Relaxed structures from a DFT study of the reaction O-H* + O-Sn(OH)3* → (O)2Sn(OH)2* + H2O (condensation; following O-H* + SnCl4 → O-SnCl3* + HCl and then O-SnCl3* + H2O → O-SnCl2(OH)* + HCl and then O-SnCl2(OH)* + H2O → O-SnCl(OH)2* + HCl and then O-SnCl(OH)2* + H2O → O-Sn(OH)3* + HCl; the grafted Sn is bonded to one O and two OH of the surface) on hydroxylated α-Al2O3(0001), with 15.3 bridging OH per nm²

They can include metastable forms, forms that only their symmetry keeps from distorting, and reference structures, such as a clean host or a free molecule. Many lattices were held, and may come from another functional. Learned potentials proposed many of the starting structures, and made any amorphous part.

A slab (49 Al, 23 H, 87 O and 1 Sn atoms), relaxed in r2SCAN+rVV10 with the first 35 atoms held:
160
Lattice="12.5758 0 0 -6.2879 10.891 0 0 0 22.5" pbc="T T F"
Al 0.001 0 6
Al 8.085 1.556 6
Al 3.594 3.112 6
Al -0.897 4.668 6
Al 7.187 6.224 6
Al 2.696 7.78 6
Al -1.796 9.335 6
O 11.002 0.59 6.137
O 1.299 1.069 6.137
O 3.871 1.453 6.137
O 6.511 2.146 6.137
O 9.383 2.625 6.137
O -0.621 3.009 6.137
O 2.019 3.702 6.137
O 4.892 4.181 6.137
O 7.464 4.565 6.137
O -2.472 5.258 6.137
O 0.401 5.737 6.137
O 2.972 6.121 6.137
O 5.612 6.814 6.137
O -4.091 7.293 6.137
O -1.519 7.677 6.137
O 1.121 8.369 6.137
O 3.994 8.848 6.137
O 6.565 9.233 6.137
O -3.37 9.925 6.137
O -0.498 10.404 6.137
O 2.074 10.788 6.137
Al 5.39 1.038 7.002
Al 0.899 2.594 7.002
Al 8.984 4.149 7.002
Al 4.492 5.705 7.002
Al 0.001 7.261 7.002
Al -4.49 8.817 7.002
Al 3.594 10.373 7.002
Al 2.696 0.52 7.279
Al 10.78 2.075 7.28
Al 6.289 3.63 7.282
Al 1.795 5.183 7.273
Al -2.694 6.743 7.278
Al 5.393 8.298 7.279
Al 0.896 9.858 7.279
O 4.276 0.071 8.279
O 6.79 0.561 8.278
O 9.6 0.93 8.279
O -0.217 1.616 8.278
O 2.295 2.108 8.268
O 5.108 2.49 8.28
O 7.869 3.181 8.282
O 10.378 3.672 8.278
O 0.609 4.042 8.267
O 3.381 4.736 8.275
O 5.89 5.231 8.28
O 8.703 5.601 8.279
O -1.122 6.295 8.271
O 1.394 6.785 8.266
O 4.209 7.157 8.277
O 6.971 7.843 8.285
O -3.092 8.34 8.28
O -0.287 8.714 8.277
O 2.485 9.401 8.286
O 4.991 9.888 8.288
O -4.772 10.264 8.275
Al -0.902 4.668 9.147
Al 2.689 7.771 9.13
Al 0.011 -0.001 9.154
Al 8.086 1.558 9.153
Al 3.592 3.101 9.155
Al 7.196 6.22 9.151
Al -1.798 9.347 9.157
Al 5.381 1.049 9.62
Al 0.893 2.578 9.602
Al 8.986 4.154 9.618
Al 4.486 5.698 9.597
Al -0.024 7.274 9.593
Al -4.471 8.819 9.609
Al 3.595 10.371 9.612
O 2.209 3.591 10.408
O 0.198 5.637 10.411
O 2.95 6.353 10.441
O 1.296 8.273 10.447
O 8.368 0.123 10.461
O 11.188 0.465 10.473
O 1.11 0.955 10.464
O 3.866 1.689 10.47
O 6.697 2.038 10.473
O 9.201 2.521 10.467
O -0.624 3.223 10.45
O 4.7 4.086 10.467
O 7.46 4.794 10.463
O -2.282 5.147 10.481
O 5.774 6.701 10.481
O 8.298 7.186 10.473
O -1.525 7.904 10.469
O 3.818 8.713 10.493
O 6.58 9.458 10.455
O -3.181 9.821 10.472
O -0.68 10.304 10.462
Al 1.756 5.149 11.268
Al 5.438 8.312 11.333
Al 2.703 0.539 11.427
Al 10.784 2.071 11.394
Al 6.281 3.633 11.41
Al -2.682 6.736 11.418
Al 0.902 9.875 11.383
Al 12.551 0.015 11.732
Al 8.07 1.587 11.723
Al 3.562 3.193 11.741
Al -0.879 4.656 11.729
Al 7.174 6.234 11.719
Al 2.634 7.8 11.682
Al -1.808 9.358 11.722
O 6.955 0.446 12.61
O 9.607 1.095 12.57
O -0.424 1.533 12.627
O 2.431 2.04 12.56
H 0.324 2.161 12.642
O 5.096 2.685 12.575
O 7.664 3.101 12.63
O -2.022 3.542 12.62
O 0.649 4.278 12.565
O 3.138 4.765 12.564
O 6.048 5.121 12.598
O 8.701 5.779 12.594
H 3.964 6.057 12.57
O -1.271 6.209 12.577
O 1.488 6.695 12.59
H 0.567 7.034 12.595
O 6.731 7.753 12.609
O -2.94 8.227 12.61
O -0.253 8.891 12.57
O 2.291 9.304 12.609
O 5.116 9.712 12.577
H 3.046 9.918 12.638
O -4.779 10.44 12.586
O -2.223 10.866 12.631
H 4.782 0.629 12.69
H 8.412 3.722 12.668
O 4.087 7.106 12.683
H 7.466 8.391 12.66
H 7.354 0.173 13.441
H -1.599 3.278 13.444
H 5.454 9.413 13.427
H 9.769 1.384 13.469
H 2.457 2.075 13.528
H 5.228 2.904 13.499
H 6.377 4.853 13.459
H -1.174 6.146 13.541
H 8.795 6.066 13.503
H -2.596 8.033 13.484
H -0.112 9.197 13.468
H -4.6 10.726 13.484
H 3.908 7.166 13.662
Sn 1.744 5.042 14.093
O 2.995 6.383 15.008
O 2.279 3.364 15.081
O 0.053 5.627 15.052
H 3.531 5.92 15.661
H 1.657 3.177 15.792
H 0.29 6.229 15.765

A slab (49 Al, 23 H, 87 O and 1 Sn atoms), relaxed in r2SCAN+rVV10 with the first 35 atoms held:
160
Lattice="12.5758 0 0 -6.2879 10.891 0 0 0 22.5" pbc="T T F"
Al 0.001 0 6
Al 8.085 1.556 6
Al 3.594 3.112 6
Al -0.897 4.668 6
Al 7.187 6.224 6
Al 2.696 7.78 6
Al -1.796 9.335 6
O 11.002 0.59 6.137
O 1.299 1.069 6.137
O 3.871 1.453 6.137
O 6.511 2.146 6.137
O 9.383 2.625 6.137
O -0.621 3.009 6.137
O 2.019 3.702 6.137
O 4.892 4.181 6.137
O 7.464 4.565 6.137
O -2.472 5.258 6.137
O 0.401 5.737 6.137
O 2.972 6.121 6.137
O 5.612 6.814 6.137
O -4.091 7.293 6.137
O -1.519 7.677 6.137
O 1.121 8.369 6.137
O 3.994 8.848 6.137
O 6.565 9.233 6.137
O -3.37 9.925 6.137
O -0.498 10.404 6.137
O 2.074 10.788 6.137
Al 5.39 1.038 7.002
Al 0.899 2.594 7.002
Al 8.984 4.149 7.002
Al 4.492 5.705 7.002
Al 0.001 7.261 7.002
Al -4.49 8.817 7.002
Al 3.594 10.373 7.002
Al 2.695 0.519 7.28
Al 10.78 2.074 7.28
Al 6.289 3.63 7.281
Al 1.797 5.185 7.275
Al -2.694 6.744 7.279
Al 5.392 8.299 7.28
Al 0.898 9.857 7.279
O 4.277 0.07 8.28
O 6.789 0.562 8.278
O 9.6 0.933 8.278
O -0.216 1.616 8.279
O 2.296 2.108 8.268
O 5.109 2.489 8.279
O 7.869 3.182 8.282
O 10.379 3.673 8.277
O 0.611 4.042 8.269
O 3.38 4.732 8.276
O 5.891 5.228 8.28
O 8.702 5.6 8.28
O -1.119 6.293 8.275
O 1.396 6.786 8.27
O 4.209 7.155 8.275
O 6.972 7.845 8.282
O -3.092 8.34 8.278
O -0.285 8.713 8.279
O 2.479 9.403 8.28
O 4.991 9.892 8.279
O -4.773 10.263 8.278
Al -0.9 4.667 9.145
Al 7.191 6.224 9.149
Al 2.694 7.781 9.138
Al 8.087 1.558 9.153
Al 3.594 3.1 9.152
Al -1.799 9.342 9.153
Al -6.283 10.882 9.158
Al 5.387 1.045 9.617
Al 0.889 2.572 9.598
Al 8.984 4.155 9.615
Al 4.491 5.704 9.598
Al -0.012 7.273 9.597
Al -4.486 8.821 9.613
Al 3.595 10.374 9.609
O -0.626 3.225 10.448
O 2.205 3.576 10.416
O 0.203 5.634 10.427
O 2.954 6.346 10.437
O 8.365 0.129 10.458
O 11.188 0.473 10.468
O 1.115 0.955 10.465
O 3.872 1.685 10.469
O 6.694 2.043 10.473
O 9.197 2.525 10.466
O 4.697 4.086 10.468
O 7.464 4.797 10.467
O -2.281 5.149 10.482
O 5.79 6.703 10.474
O 8.309 7.188 10.467
O -1.518 7.901 10.47
O 1.304 8.258 10.464
O 3.81 8.735 10.463
O 6.567 9.454 10.466
O -3.177 9.816 10.469
O -0.674 10.3 10.463
Al 1.777 5.147 11.258
Al 2.707 0.527 11.409
Al 10.781 2.068 11.389
Al 6.278 3.642 11.4
Al -2.68 6.741 11.408
Al 5.396 8.301 11.399
Al 0.918 9.864 11.382
Al 12.556 0.015 11.732
Al 8.063 1.592 11.723
Al 3.561 3.179 11.739
Al -0.888 4.654 11.722
Al 7.183 6.254 11.708
Al 2.692 7.791 11.699
Al -1.795 9.356 11.716
H 4.386 6.347 12.52
O 6.954 0.446 12.611
O 9.601 1.106 12.567
O -0.421 1.541 12.622
O 2.436 2.018 12.585
H 0.326 2.169 12.644
O 5.099 2.691 12.579
O 7.654 3.113 12.629
O -2.032 3.545 12.617
O 0.62 4.258 12.587
O 3.115 4.719 12.569
O 6.036 5.148 12.6
O 8.703 5.787 12.601
O -1.262 6.214 12.577
O 1.53 6.686 12.626
H 0.619 7.052 12.642
O 4.201 7.305 12.62
O 6.775 7.771 12.616
O -2.927 8.229 12.61
H 7.51 8.409 12.633
O -0.246 8.887 12.579
O 2.292 9.308 12.607
O 5.12 9.763 12.588
H 3.055 9.913 12.644
O -4.765 10.438 12.575
O -2.21 10.869 12.629
H 4.809 0.618 12.673
H 8.409 3.727 12.668
H 7.367 0.172 13.435
H -1.6 3.255 13.427
H 6.399 4.865 13.444
H 5.409 9.435 13.444
H 9.771 1.378 13.47
H 2.675 1.887 13.509
H 5.233 2.927 13.498
H -1.276 6.141 13.537
H 8.756 6.142 13.49
H -2.574 8.047 13.484
H -0.116 9.23 13.465
H -4.598 10.7 13.482
Sn 1.773 4.993 14.043
H 3.655 6.959 14.121
O 3.231 6.492 14.917
O 2.553 3.594 15.246
O 0.288 5.71 15.184
H 3.933 5.968 15.324
H 0.626 6.351 15.818
H 2.01 3.481 16.034

A slab (49 Al, 21 H, 86 O and 1 Sn atoms), relaxed in r2SCAN+rVV10 with the first 35 atoms held:
157
Lattice="12.5758 0 0 -6.2879 10.891 0 0 0 22.5" pbc="T T F"
Al 0.001 0 6
Al 8.085 1.556 6
Al 3.594 3.112 6
Al -0.897 4.668 6
Al 7.187 6.224 6
Al 2.696 7.78 6
Al -1.796 9.335 6
O 11.002 0.59 6.137
O 1.299 1.069 6.137
O 3.871 1.453 6.137
O 6.511 2.146 6.137
O 9.383 2.625 6.137
O -0.621 3.009 6.137
O 2.019 3.702 6.137
O 4.892 4.181 6.137
O 7.464 4.565 6.137
O -2.472 5.258 6.137
O 0.401 5.737 6.137
O 2.972 6.121 6.137
O 5.612 6.814 6.137
O -4.091 7.293 6.137
O -1.519 7.677 6.137
O 1.121 8.369 6.137
O 3.994 8.848 6.137
O 6.565 9.233 6.137
O -3.37 9.925 6.137
O -0.498 10.404 6.137
O 2.074 10.788 6.137
Al 5.39 1.038 7.002
Al 0.899 2.594 7.002
Al 8.984 4.149 7.002
Al 4.492 5.705 7.002
Al 0.001 7.261 7.002
Al -4.49 8.817 7.002
Al 3.594 10.373 7.002
Al 2.695 0.518 7.278
Al 10.779 2.073 7.279
Al 6.291 3.63 7.277
Al 1.797 5.188 7.277
Al -2.694 6.743 7.277
Al 5.39 8.299 7.28
Al 0.9 9.855 7.278
O 4.276 0.068 8.28
O 6.788 0.559 8.277
O 9.6 0.932 8.278
O -0.215 1.621 8.279
O 2.296 2.114 8.276
O 5.109 2.489 8.278
O 7.87 3.177 8.28
O 10.38 3.669 8.276
O 0.616 4.043 8.277
O 3.379 4.732 8.278
O 5.89 5.225 8.278
O 8.701 5.598 8.278
O -1.117 6.292 8.272
O 1.4 6.784 8.276
O 4.21 7.154 8.278
O 6.971 7.845 8.279
O -3.095 8.339 8.275
O -0.285 8.713 8.277
O 2.48 9.403 8.28
O 4.991 9.893 8.278
O -4.775 10.267 8.277
Al 3.597 3.107 9.142
Al -0.904 4.668 9.146
Al -1.799 9.336 9.15
Al 8.089 1.554 9.152
Al 7.191 6.223 9.151
Al 2.698 7.783 9.161
Al 6.288 10.888 9.153
Al 5.392 1.034 9.609
Al 0.893 2.587 9.605
Al 8.983 4.148 9.611
Al 4.498 5.707 9.601
Al -0.006 7.275 9.596
Al -4.496 8.818 9.608
Al 3.592 10.37 9.614
O 0.198 5.633 10.429
O 8.361 0.121 10.462
O 11.188 0.479 10.467
O 1.115 0.964 10.463
O 3.869 1.677 10.458
O 6.698 2.033 10.463
O 9.199 2.519 10.467
O -0.619 3.232 10.461
O 2.211 3.589 10.457
O 4.701 4.079 10.474
O 7.463 4.789 10.461
O -2.285 5.14 10.469
O 2.976 6.337 10.451
O 5.799 6.7 10.464
O 8.297 7.185 10.459
O -1.526 7.899 10.456
O 1.308 8.253 10.46
O 3.803 8.736 10.47
O 6.563 9.458 10.461
O -3.186 9.814 10.462
O -0.684 10.294 10.463
Al 1.771 5.199 11.286
Al 2.695 0.514 11.385
Al 10.783 2.076 11.395
Al 6.297 3.629 11.384
Al -2.7 6.734 11.377
Al 5.389 8.298 11.389
Al 0.905 9.845 11.386
Al 12.553 0.023 11.723
Al 8.065 1.57 11.722
Al 3.58 3.118 11.708
Al -0.888 4.673 11.725
Al 7.163 6.244 11.719
Al -1.818 9.354 11.717
Al 2.663 7.776 11.756
H -0.585 6.896 12.549
O 6.934 0.438 12.601
H 4.833 0.588 12.639
O 9.606 1.106 12.568
O -0.421 1.546 12.623
O 2.459 2.007 12.614
O 5.12 2.655 12.555
O 7.661 3.094 12.625
O -2.026 3.566 12.617
O 0.654 4.247 12.593
O 3.184 4.657 12.641
O 6.044 5.107 12.612
H 3.917 5.308 12.634
O 8.707 5.769 12.567
O -1.301 6.231 12.603
O 1.567 6.641 12.599
O 4.228 7.307 12.562
O 6.765 7.766 12.62
O -2.949 8.222 12.593
H 7.518 8.384 12.642
O -0.276 8.865 12.553
O 2.268 9.316 12.627
O 5.138 9.778 12.603
O -4.767 10.442 12.565
O -2.219 10.875 12.62
H 0.324 2.172 12.665
H 8.42 3.705 12.656
H 3.026 9.926 12.652
H 7.307 0.153 13.44
H 2.861 1.699 13.432
H 6.458 4.815 13.429
H 5.509 9.502 13.446
H 9.774 1.352 13.478
H 5.335 2.835 13.47
H -1.633 3.292 13.452
H 8.846 6.046 13.474
H 4.386 7.535 13.48
H -2.593 7.973 13.451
H -0.085 9.051 13.474
H -4.608 10.694 13.476
Sn 1.404 5.338 14.074
H -0.84 5.98 14.57
H 3.514 4.667 15.041
O -0.125 5.825 15.21
O 2.707 4.953 15.484

A slab (49 Al, 21 H, 86 O and 1 Sn atoms), relaxed in r2SCAN+rVV10 with the first 35 atoms held:
157
Lattice="12.5758 0 0 -6.2879 10.891 0 0 0 22.5" pbc="T T F"
Al 0.001 0 6
Al 8.085 1.556 6
Al 3.594 3.112 6
Al -0.897 4.668 6
Al 7.187 6.224 6
Al 2.696 7.78 6
Al -1.796 9.335 6
O 11.002 0.59 6.137
O 1.299 1.069 6.137
O 3.871 1.453 6.137
O 6.511 2.146 6.137
O 9.383 2.625 6.137
O -0.621 3.009 6.137
O 2.019 3.702 6.137
O 4.892 4.181 6.137
O 7.464 4.565 6.137
O -2.472 5.258 6.137
O 0.401 5.737 6.137
O 2.972 6.121 6.137
O 5.612 6.814 6.137
O -4.091 7.293 6.137
O -1.519 7.677 6.137
O 1.121 8.369 6.137
O 3.994 8.848 6.137
O 6.565 9.233 6.137
O -3.37 9.925 6.137
O -0.498 10.404 6.137
O 2.074 10.788 6.137
Al 5.39 1.038 7.002
Al 0.899 2.594 7.002
Al 8.984 4.149 7.002
Al 4.492 5.705 7.002
Al 0.001 7.261 7.002
Al -4.49 8.817 7.002
Al 3.594 10.373 7.002
Al 2.695 0.518 7.279
Al 10.779 2.074 7.279
Al 6.291 3.63 7.278
Al 1.796 5.188 7.277
Al -2.694 6.743 7.278
Al 5.391 8.299 7.28
Al 0.9 9.855 7.278
O 4.276 0.069 8.28
O 6.788 0.559 8.277
O 9.6 0.931 8.278
O -0.215 1.621 8.281
O 2.296 2.114 8.277
O 5.109 2.489 8.278
O 7.87 3.177 8.279
O 10.381 3.668 8.275
O 0.615 4.042 8.278
O 3.378 4.732 8.279
O 5.889 5.225 8.279
O 8.7 5.598 8.276
O -1.116 6.292 8.271
O 1.4 6.784 8.276
O 4.21 7.155 8.279
O 6.97 7.845 8.279
O -3.095 8.34 8.275
O -0.284 8.714 8.276
O 2.48 9.403 8.28
O 4.991 9.893 8.279
O -4.775 10.268 8.277
Al 3.597 3.107 9.141
Al -0.905 4.668 9.149
Al 8.089 1.554 9.152
Al 7.192 6.223 9.152
Al 2.698 7.784 9.159
Al -1.799 9.335 9.151
Al 6.288 10.887 9.153
Al 5.392 1.034 9.609
Al 0.891 2.588 9.605
Al 8.983 4.147 9.61
Al 4.499 5.708 9.6
Al -0.007 7.275 9.597
Al -4.495 8.817 9.608
Al 3.593 10.371 9.614
O 0.201 5.632 10.427
O -1.527 7.903 10.45
O 8.36 0.12 10.462
O 11.188 0.479 10.468
O 1.115 0.965 10.465
O 3.868 1.678 10.458
O 6.697 2.033 10.463
O 9.198 2.518 10.466
O -0.616 3.233 10.467
O 2.208 3.59 10.461
O 4.699 4.079 10.475
O 7.462 4.788 10.459
O -2.284 5.137 10.459
O 2.976 6.338 10.451
O 5.8 6.699 10.466
O 8.298 7.184 10.459
O 1.309 8.254 10.46
O 3.804 8.737 10.471
O 6.564 9.458 10.461
O -3.187 9.813 10.463
O -0.685 10.296 10.464
Al 1.768 5.202 11.276
Al 2.695 0.514 11.384
Al 10.783 2.077 11.397
Al 6.297 3.63 11.382
Al -2.693 6.732 11.374
Al 5.392 8.297 11.387
Al 0.903 9.847 11.386
Al 12.553 0.022 11.724
Al 8.065 1.57 11.721
Al 3.58 3.118 11.706
Al -0.895 4.68 11.733
Al 7.168 6.244 11.722
Al -1.821 9.35 11.721
Al 2.664 7.781 11.754
O -0.274 8.868 12.549
O 6.933 0.441 12.601
H 4.836 0.585 12.635
O 9.606 1.102 12.568
O -0.422 1.543 12.628
O 2.459 2.01 12.617
O 5.119 2.658 12.555
O 7.661 3.095 12.624
O -2.035 3.562 12.61
H 8.419 3.707 12.648
O 0.645 4.254 12.614
O 3.183 4.663 12.636
O 6.044 5.107 12.612
H 3.919 5.313 12.628
O 8.711 5.761 12.557
O -1.312 6.226 12.585
O 1.566 6.647 12.601
H -0.597 6.888 12.586
O 4.228 7.306 12.562
O 6.766 7.766 12.621
O -2.944 8.216 12.6
H 7.524 8.376 12.647
O 2.269 9.318 12.629
O 5.141 9.775 12.605
O -4.765 10.443 12.564
O -2.22 10.877 12.62
H 0.323 2.17 12.67
H 3.025 9.93 12.651
H 7.307 0.149 13.437
H 2.869 1.694 13.428
H 6.462 4.814 13.427
H -2.564 7.93 13.437
H 5.524 9.494 13.441
H 9.774 1.355 13.476
H 5.344 2.83 13.469
H -1.655 3.31 13.457
H 8.906 5.992 13.466
H 4.391 7.542 13.477
H -0.083 9.025 13.475
H -4.601 10.687 13.476
Sn 1.439 5.338 14.062
H 3.539 4.55 15.029
O 0.054 5.919 15.344
O 2.74 4.864 15.469
H 0.415 5.818 16.234

A slab (49 Al, 21 H, 86 O and 1 Sn atoms), relaxed in r2SCAN+rVV10 with the first 35 atoms held:
157
Lattice="12.5758 0 0 -6.2879 10.891 0 0 0 22.5" pbc="T T F"
Al 0.001 0 6
Al 8.085 1.556 6
Al 3.594 3.112 6
Al -0.897 4.668 6
Al 7.187 6.224 6
Al 2.696 7.78 6
Al -1.796 9.335 6
O 11.002 0.59 6.137
O 1.299 1.069 6.137
O 3.871 1.453 6.137
O 6.511 2.146 6.137
O 9.383 2.625 6.137
O -0.621 3.009 6.137
O 2.019 3.702 6.137
O 4.892 4.181 6.137
O 7.464 4.565 6.137
O -2.472 5.258 6.137
O 0.401 5.737 6.137
O 2.972 6.121 6.137
O 5.612 6.814 6.137
O -4.091 7.293 6.137
O -1.519 7.677 6.137
O 1.121 8.369 6.137
O 3.994 8.848 6.137
O 6.565 9.233 6.137
O -3.37 9.925 6.137
O -0.498 10.404 6.137
O 2.074 10.788 6.137
Al 5.39 1.038 7.002
Al 0.899 2.594 7.002
Al 8.984 4.149 7.002
Al 4.492 5.705 7.002
Al 0.001 7.261 7.002
Al -4.49 8.817 7.002
Al 3.594 10.373 7.002
Al 2.695 0.518 7.278
Al 10.779 2.074 7.28
Al 6.291 3.63 7.278
Al 1.797 5.188 7.276
Al -2.694 6.743 7.278
Al 5.39 8.298 7.28
Al 0.9 9.855 7.279
O 4.276 0.068 8.28
O 6.788 0.559 8.278
O 9.6 0.932 8.278
O -0.214 1.621 8.279
O 2.297 2.114 8.275
O 5.109 2.489 8.278
O 7.869 3.177 8.28
O 10.38 3.669 8.276
O 0.615 4.043 8.277
O 3.379 4.732 8.277
O 5.89 5.225 8.279
O 8.701 5.598 8.279
O -1.118 6.292 8.272
O 1.4 6.785 8.275
O 4.21 7.155 8.277
O 6.972 7.845 8.279
O -3.094 8.339 8.276
O -0.285 8.713 8.277
O 2.48 9.403 8.28
O 4.991 9.893 8.278
O -4.774 10.267 8.277
Al 3.598 3.107 9.14
Al -0.906 4.668 9.147
Al 8.089 1.554 9.154
Al 7.191 6.223 9.151
Al 2.699 7.784 9.16
Al -1.8 9.336 9.151
Al 6.288 10.886 9.152
Al 5.393 1.034 9.61
Al 0.891 2.586 9.603
Al 8.981 4.148 9.613
Al 4.501 5.707 9.601
Al -0.007 7.277 9.595
Al -4.495 8.817 9.608
Al 3.592 10.37 9.614
O 0.195 5.635 10.425
O 2.977 6.337 10.445
O 8.361 0.122 10.462
O 11.188 0.479 10.467
O 1.116 0.964 10.464
O 3.869 1.676 10.459
O 6.694 2.034 10.468
O 9.198 2.52 10.468
O -0.619 3.231 10.459
O 2.213 3.589 10.452
O 4.698 4.079 10.475
O 7.461 4.788 10.464
O -2.284 5.139 10.472
O 5.801 6.702 10.461
O 8.299 7.184 10.461
O -1.525 7.898 10.458
O 1.309 8.253 10.461
O 3.803 8.736 10.47
O 6.564 9.457 10.461
O -3.186 9.812 10.464
O -0.684 10.293 10.463
Al 1.769 5.202 11.262
Al 2.696 0.512 11.387
Al 10.783 2.076 11.395
Al 6.294 3.629 11.395
Al -2.695 6.732 11.381
Al 5.389 8.297 11.389
Al 0.907 9.846 11.386
Al 12.554 0.022 11.722
Al 8.064 1.574 11.724
Al 3.577 3.113 11.704
Al -0.884 4.672 11.73
Al 7.165 6.243 11.719
Al -1.816 9.353 11.719
Al 2.664 7.776 11.757
O 6.933 0.438 12.599
H 4.831 0.59 12.647
O 9.606 1.107 12.568
O -0.419 1.545 12.624
O 2.456 2.005 12.614
O 5.109 2.664 12.569
O 7.66 3.096 12.626
O -2.02 3.563 12.621
O 0.666 4.238 12.576
O 3.179 4.653 12.646
O 6.031 5.115 12.602
O 8.708 5.767 12.568
O -1.296 6.223 12.615
O 1.572 6.635 12.598
H -0.574 6.88 12.567
O 4.23 7.308 12.558
O 6.766 7.765 12.621
O -2.944 8.218 12.598
H 7.518 8.383 12.643
O -0.273 8.865 12.554
O 2.268 9.315 12.628
O 5.139 9.778 12.602
O -4.766 10.439 12.565
O -2.219 10.874 12.621
H 0.327 2.171 12.658
H 8.412 3.714 12.659
H 3.934 5.281 12.672
H 3.027 9.925 12.653
H 7.301 0.16 13.442
H 2.867 1.709 13.432
H -1.619 3.283 13.45
H -2.577 7.962 13.448
H 5.508 9.497 13.443
H 9.77 1.361 13.477
H 5.26 2.91 13.483
H 6.391 4.847 13.452
H 8.847 6.039 13.476
H 4.4 7.508 13.479
H -0.079 9.057 13.473
H -4.606 10.697 13.474
Sn 1.503 5.285 14.038
H -0.746 5.921 14.646
O -0.001 5.744 15.244
O 2.82 4.898 15.446
H 2.396 5.052 16.299

A slab (49 Al, 21 H, 86 O and 1 Sn atoms), relaxed in r2SCAN+rVV10 with the first 35 atoms held:
157
Lattice="12.5758 0 0 -6.2879 10.891 0 0 0 22.5" pbc="T T F"
Al 0.001 0 6
Al 8.085 1.556 6
Al 3.594 3.112 6
Al -0.897 4.668 6
Al 7.187 6.224 6
Al 2.696 7.78 6
Al -1.796 9.335 6
O 11.002 0.59 6.137
O 1.299 1.069 6.137
O 3.871 1.453 6.137
O 6.511 2.146 6.137
O 9.383 2.625 6.137
O -0.621 3.009 6.137
O 2.019 3.702 6.137
O 4.892 4.181 6.137
O 7.464 4.565 6.137
O -2.472 5.258 6.137
O 0.401 5.737 6.137
O 2.972 6.121 6.137
O 5.612 6.814 6.137
O -4.091 7.293 6.137
O -1.519 7.677 6.137
O 1.121 8.369 6.137
O 3.994 8.848 6.137
O 6.565 9.233 6.137
O -3.37 9.925 6.137
O -0.498 10.404 6.137
O 2.074 10.788 6.137
Al 5.39 1.038 7.002
Al 0.899 2.594 7.002
Al 8.984 4.149 7.002
Al 4.492 5.705 7.002
Al 0.001 7.261 7.002
Al -4.49 8.817 7.002
Al 3.594 10.373 7.002
Al 2.695 0.519 7.277
Al 10.78 2.074 7.28
Al 6.29 3.632 7.277
Al 1.796 5.189 7.281
Al -2.693 6.742 7.277
Al 5.388 8.299 7.279
Al 0.9 9.853 7.279
O 4.274 0.068 8.281
O 6.787 0.561 8.276
O 9.602 0.932 8.275
O -0.212 1.622 8.279
O 2.296 2.116 8.278
O 5.104 2.486 8.276
O 7.869 3.179 8.278
O 10.381 3.673 8.275
O 0.617 4.044 8.282
O 3.375 4.735 8.278
O 5.89 5.226 8.273
O 8.7 5.6 8.274
O -1.114 6.29 8.279
O 1.396 6.781 8.28
O 4.206 7.154 8.279
O 6.972 7.846 8.279
O -3.093 8.336 8.275
O -0.285 8.71 8.274
O 2.482 9.402 8.276
O 4.994 9.894 8.276
O -4.773 10.268 8.28
Al 8.091 1.555 9.149
Al 3.59 3.115 9.137
Al -0.898 4.669 9.147
Al 7.187 6.219 9.142
Al -1.791 9.329 9.143
Al -0.001 0 9.151
Al 2.692 7.778 9.162
Al 5.392 1.04 9.602
Al 0.895 2.604 9.615
Al 8.987 4.147 9.606
Al 4.478 5.716 9.61
Al 0.004 7.257 9.615
Al -4.497 8.812 9.601
Al 3.593 10.369 9.608
O 4.723 4.077 10.443
O 1.304 8.275 10.447
O 8.361 0.128 10.452
O 11.191 0.473 10.465
O 1.121 0.969 10.469
O 3.866 1.682 10.466
O 6.694 2.037 10.46
O 9.195 2.516 10.459
O -0.638 3.219 10.453
O 2.206 3.588 10.487
O 7.473 4.793 10.462
O -2.294 5.154 10.463
O 0.2 5.629 10.478
O 2.966 6.342 10.469
O 5.801 6.701 10.457
O 8.302 7.19 10.463
O -1.516 7.895 10.472
O 3.808 8.741 10.461
O 6.569 9.456 10.464
O -3.18 9.8 10.454
O -0.685 10.299 10.455
Al 2.703 0.489 11.331
Al 10.771 2.059 11.406
Al 6.307 3.633 11.381
Al -2.696 6.742 11.383
Al 5.382 8.289 11.392
Al 0.912 9.86 11.375
Al 1.789 5.208 11.476
Al 12.551 0.003 11.724
Al 8.058 1.579 11.715
Al 3.619 3.177 11.678
Al -0.898 4.662 11.697
Al 7.156 6.242 11.7
Al 2.669 7.794 11.738
Al -1.797 9.353 11.711
O 4.07 0.011 12.591
O 6.926 0.451 12.593
H 4.845 0.605 12.605
O 9.58 1.096 12.57
O -0.462 1.482 12.631
O 5.121 2.656 12.554
O 7.665 3.103 12.619
O 10.518 3.557 12.579
O 0.616 4.276 12.61
O 3.186 4.641 12.623
O 6.045 5.107 12.598
O 8.677 5.824 12.635
O -1.319 6.187 12.622
O 1.567 6.684 12.612
O 4.219 7.308 12.551
O 6.771 7.763 12.619
O -2.925 8.237 12.619
H 7.514 8.391 12.626
O -0.26 8.899 12.572
O 2.276 9.338 12.608
O 5.143 9.754 12.601
H 3.029 9.954 12.634
O -4.746 10.481 12.566
O 2.503 2.04 12.668
H 8.433 3.7 12.653
H 3.891 5.305 12.71
H 0.652 6.989 12.708
H 7.326 0.175 13.423
H 3.01 1.635 13.394
H 6.459 4.824 13.419
H -1.727 5.888 13.439
H 8.63 6.341 13.444
H -2.479 8.02 13.443
H 5.499 9.476 13.449
H 9.775 1.343 13.475
H 5.27 2.94 13.457
H -1.849 3.414 13.52
H 4.337 7.509 13.48
H -0.099 9.201 13.467
H -4.558 10.671 13.49
Sn 0.69 2.651 13.678
O -0.727 3.238 15.015
O 1.696 1.619 15.059
H -0.528 4.109 15.374
H 1.218 1.669 15.894
